DFT results

orthorhombic InAsSb₂Se₂Te₄ (space group Imm2, orthorhombic) by GGA-PBE (remark: doubtful: it includes the strain energy of another functional's geometry) -> alloy formation enthalpy from the Imm2 parent compounds InSbSeTe₂ and AsSbSeTe₂ 31.55 meV per atom